| compound | case | functional | remark | result |
|---|---|---|---|---|
| Co(0001) (clean surface) | O atom (in OH; bonded to H, and to 3 Co of the surface) of reacted MeSO3H (split into CH3O2S (on Co) and OH (on Co)), coverage = 1.19/nm2 | PBEsol ΔSCF on r2SCAN+rVV10 geometries | its lab check passed, but had no case like this; other products may be lower | O 1s BE (vs. E_F, one-point calibration to experiment) 531.75 eV |
| hydroxylated monoclinic HfO2(-111), with 2.3 terminal OH and 2.3 bridging OH per nm² | O atom (bonded to C; accepting an H bond from O; one of 2 alike) of intact adsorbed W(CO)6, coverage 0.76 per nm² | r2SCAN ΔSCF on r2SCAN+rVV10 geometries | its lab check passed, but had no case like this; a bond of the surface opens | E_B(O 1s) (adsorbate-free surface E_vac = 0, calibrated to one experimental line) 538.32 eV; O 1s chemical shift referenced to the substrate's own O 1s line 3.12 eV; ΔBE_initial(O 1s) vs. substrate peak 2.63 eV; final-state contribution to the O 1s core-level shift relative to the substrate peak 0.49 eV |
| Rh(111) (clean surface) | O atom (bonded to 2 H, and to Rh of the surface) of intact adsorbed H2O, coverage = 1.01/nm2 | RPBE ΔSCF on r2SCAN+rVV10 geometries | - | O 1s BE (vs. E_F, one-point calibration to experiment) 533.07 eV |
| Ru(0001) (clean surface) | O atom (in C13H17HfO; bonded to C and Hf, and to Ru of the surface) of reacted Hf(MeCp)2Me(OMe) (split into C13H17HfO (on Ru) and CH3 (on Ru)), coverage = 0.63/nm2 | RPBE ΔSCF on r2SCAN+rVV10 geometries | its lab check passed, but had no case like this; other products may be lower | O 1s BE (vs. E_F, one-point calibration to experiment) 531.65 eV |